Interstitial P (P(i)) diffusion in Cd4NaP3 in #166 (path: the easiest) was studied in r²SCAN on a learned potential's paths, where its migration barrier equals 1.05 eV.

Interstitial S (S(i)) diffusion in wurtzite AlN (charge state -2) was studied in HSE (remark: r2SCAN's barrier changed by +0.35 eV from the smaller supercell to the larger, so it may not be converged in the cell's size; r2SCAN's value in the smaller cell, where this and the later corrections are taken, differs from the larger cell's by 0.38 eV; this method missed its lab check), where its migration barrier (within the (0 0 1) plane) equals 1.03 eV.

Within HSE, interstitial Ru (Ru(i)) diffusion in tetragonal TiSrO3 (charge state +4, unpaired electrons: 2) (remark: The search reached its limit of time before it had tried every likely hop, so a lower path is likelier than usual; The test that the top is a first-order saddle didn't settle) is found to have a migration barrier (in all three dimensions) of 0.64 eV.

Pt migration by the interstitial mechanism in ZnS in F-43m (zinc-blende, charge 0) was studied in HSE, where its migration barrier (in all three dimensions) equals 1.04 eV.

Within r²SCAN, O diffusion via vacancies in wurtzite BeO (charge state +2) (remark: not checked against measurements) is found to have a migration barrier (one hop, over the shortest distance, 2.68 Å) of 2.24 eV.

Within HSE, V(Hf)-mediated Al(Hf) diffusion in polar orthorhombic HfO2 (charge state -5) (remark: The guest and the vacancy have formal charges of one sign, so they may repel, and be kept together only by the definition) is found to have a migration barrier (along [0 0 1]) of 2.29 eV and a top of the highest hop in which the guest moves of 1.31 eV.

Interstitial C (C(i)) diffusion in α-quartz SiO2 (charge state 0) was studied in r²SCAN (remark: The r2SCAN search in 72 sites also met a path whose top is at only about 2.5 eV; The lowest form's or the saddle's largest moves, in the smaller cell and then in HSE06, add up to over 0.8 Å, so HSE06's value is less sure; this method missed its lab check), where its migration barrier (in all three dimensions) equals 3.36 eV.

Within r²SCAN, interstitial W (W(i)) diffusion in wurtzite GaN (charge state +3, unpaired electrons: 1) (remark: this method missed its lab check) is found to have a migration barrier (within the (0 0 1) plane) of 1.35 eV.

Interstitial Ag (Ag(i)) diffusion in zircon-type HfSiO4 (charge state 0, unpaired electrons: 1) was studied in r²SCAN, where its migration barrier (along [0 0 1]) equals 0.08 eV.

Interstitial He (He(i)) diffusion in diamond-cubic C (charge state 0) was studied in RPA+ on r²SCAN's orbitals, where its migration barrier (in all three dimensions) equals 2.27 eV.

Interstitial Mo (Mo(i)) diffusion in zinc-blende BN (charge state +2) was studied in r²SCAN (remark: this method missed its lab check), where its migration barrier (in all three dimensions) equals 1.78 eV.

Within r²SCAN, interstitial Si (Si(i)) diffusion in bulk 2H-WS2 (charge state 0) is found to have a migration barrier (within the (0 0 1) plane) of 0.69 eV and a upper bound on the migration barrier (in all three dimensions) of 2.66 eV.

Within r²SCAN, interstitial Cu (Cu(i)) diffusion in rutile SnO2 (charge state +2, unpaired electrons: 1) is found to have a migration barrier (along [0 0 1]) of 0.32 eV and a upper bound on the migration barrier (in all three dimensions) of 1.95 eV.

Interstitial Si (Si(i)) diffusion in zinc-blende InP (charge state +2) was studied in CCSD(T) embedded in RPA+ (remark: The region's orbitals weren't clearly set apart from the rest in both structures, so the two regions may not be alike), where its migration barrier (in all three dimensions) equals 1.22 eV.

V(B)-mediated Y(B) diffusion in zinc-blende BAs (charge state -3) was studied in HSE (remark: In r2SCAN the search met a form with two or more host atoms on other elements' sites, 1.8 eV under the path's top), where its migration barrier (in all three dimensions) equals 3.52 eV.

Interstitial Ru (Ru(i)) diffusion in 3C-SiC (charge state +2) was studied in RPA+ on HSE06's orbitals (remark: this method missed its lab check), where its migration barrier (in all three dimensions) equals 3.47 eV.

Within HSE, interstitial Br (Br(i)) diffusion in garnet Al5Y3O12 (charge state +1) is found to have a migration barrier (in all three dimensions) of 1.05 eV.

V(As)-mediated Se(As) diffusion in zinc-blende AlAs (charge state -2) was studied in r²SCAN, where its migration barrier (in all three dimensions) equals 2.82 eV and its top of the highest hop in which the guest moves equals 2.44 eV.

Within r²SCAN, interstitial Be (Be(i)) diffusion in bulk 2H-MoS2 (charge state +2) is found to have a migration barrier (within the (0 0 1) plane) of 0.69 eV.

Cl diffusion via vacancies in rock-salt RbCl (charge state +1) was studied in RPA+ on HSE06's orbitals, where its migration barrier (one hop, over the shortest distance, 4.68 Å) equals 0.69 eV.

Interstitial Cd (Cd(i)) diffusion in zinc-blende CdS (ion charge: 2, path: the easiest) was studied in HSE06 on a learned potential's paths, where its migration barrier equals 0.67 eV.

Interstitial Hf (Hf(i)) diffusion in zinc-blende GaP (charge state +4) was studied in CCSD(T) embedded in RPA+ (remark: The region's orbitals weren't clearly set apart from the rest in both structures, so the two regions may not be alike), where its migration barrier (in all three dimensions) equals 2.47 eV.

Interstitial Mn (Mn(i)) diffusion in ordered zinc-blende In0.5Ga0.5As (charge state +2, unpaired electrons: 5) was studied in r²SCAN, where its migration barrier (within the (0 0 1) plane) equals 0.73 eV.

Within r²SCAN on a learned potential's paths, Cu diffusion via vacancies in Cu7Mn in #225 (path: the easiest) is found to have a migration barrier of 0.75 eV.